Simulation summary

## monoclinic HfO2 (P21/c, #14), vacancy-silicon pair (Vac(O)–Si(Hf)), on O bonded to 3 Hf at 2.08 Å on average, magnetization 0 μB per cell at charge -2 and 1 μB per cell at charge -3, not the lowest-energy form at charge -2
HSE06 results
remark: it has rearranged away from the named sites; one charge is never the lowest (negative U); such energies were too low in their lab check
vertical photoionization energy (electron release from charge -3): 1.97 eV

## β-Ga2O3 (C2/m, #12), hydrogen-carbon pair (H(i)–C(O)), on O bonded to 3 Ga at 1.91 Å on average, magnetization 0 μB per cell at charge +1 and 1 μB per cell at charge 0, not the lowest-energy form at charge +1
DD-r2SCAN results
remark: a lower electronic state was found; one charge is never the lowest (negative U); such values missed their lab check
vertical photoionization energy (electron release from charge 0): 4.91 eV